Computed values

formula	symmetry	case	theory	remark	result	experimental value
Ag<sub>2</sub>KSb<sub>2</sub>Sr	P-3m1	-	phonons alone in r2SCAN, at 300 K	-	electron mean free path λ at 300 K (r2SCAN) 19.8 nm	-
B<sub>6</sub>Co<sub>20</sub>Hf<sub>2</sub>Ta	Fm-3m	double counting: fixed, bands: r2scan, kelvin: 600	r2SCAN+DMFT at 600 K with a fixed double counting, paramagnetic, with an assumed rate for phonons	-	electrical resistivity at 600 K from dynamical mean-field theory 101 μΩ cm	-
Ag<sub>6</sub>LiNaNi<sub>2</sub>O<sub>12</sub>Pd<sub>2</sub>	R3	temperature: 600, bands: hse06, carriers: electrons, doping: 19	AMSET without the carriers' screening of phonons (r2SCAN's bands fitted to HSE06's, with spin-orbit coupling)	-	electron mobility at 600 K (AMSET) 31 cm²/(V s); second-best-axis μ<sub>n</sub> at 600 K computed with AMSET 44 cm²/(V s); fraction of electron scattering due to polar phonons in the pure crystal at 600 K 80 %; 1/τ<sub>POP</sub> (electrons, pure crystal, 600 K) 39.9 per ps; electron mobility at n = 10¹⁹ cm⁻³ and 600 K (AMSET) 22 cm²/(V s); electron conductivity σ<sub>n</sub> at 600 K (10¹⁹ electrons/cm³, AMSET) 35 S/cm	-
CsCuO	Pnma	temperature: 600, bands: hse06, carriers: holes, doping: 19	r2SCAN's bands fitted to HSE06's (with spin-orbit coupling)	-	band gap used in the calculation (HSE06 with spin-orbit coupling) 2.31 eV	-
BiAsO3	Pnn2	-	r2SCAN+D4	-	lowest optical phonon frequency ω<sub>opt</sub>(Γ) -23 cm^-1; maximum zone-center phonon frequency with LO-TO splitting 747 cm^-1	-
Bi<sub>8</sub>F<sub>6</sub>Ti	Pmmn	-	r2SCAN	-	V/N 27.3 Å3/atom	-
BeAl<sub>2</sub>O<sub>4</sub> (beryllium aluminate)	Fd-3m	temperature: 300, grain: 20	r2SCAN	-	lattice thermal conductivity κ<sub>L</sub> in the c direction at 300 K from the phonon BTE with the r2SCAN functional 34.95 W/m-K	BeAl2O4 (alexandrite, Pnma): thermal conductivity 0.23 W/(cm K) (300 K)
DyInNi<sub>4</sub>	F-43m	-	r2SCAN, for the best-conducting or the mean polarisation	above a zero of ε1 at 0.29 eV that is too damped to count	lowest plasmon energy for the most conductive or the average polarisation 14.22 eV	-
N<sub>4</sub>ScTa<sub>2</sub>Zr	P-3m1	(10-11) facet	r2SCAN	-	E<sub>vac</sub> − E<sub>F</sub> 3.35 eV	-
Ca<sub>2</sub>CsH<sub>6</sub>Rb	Fm-3m	-	r2SCAN	-	net magnetization 0.00 μB/atom	-
InSbSe	Pnma	-	r2SCAN+rVV10	-	incompressibility 29 GPa	-
LaRu3B2	P6/mmm	-	revTPSS	-	calculated VBM–CBM gap 0.00 eV	-
CoGeNb	Pnma	-	r2SCAN	the magnetic order is undecided	net magnetization 0.00 μB/atom	-
K4Sr12Sn7Bi12	P-43n	-	r2SCAN+rVV10	-	ρ<sub>calc</sub> 5.58 g/cm3; E<sub>compound</sub> − E<sub>competing</sub> phases 109 meV/atom; E<sub>coh</sub> 3.03 eV per atom	-
AuBa<sub>2</sub>Cu	P6<sub>3</sub>/mmc	-	r2SCAN	-	modulus of rigidity 7 GPa; modulus of elasticity in tension 19 GPa	-
Mg2ZnAs2	Fdd2	(010) surface	r2SCAN+rVV10	-	specific surface energy 0.64 J m⁻²	-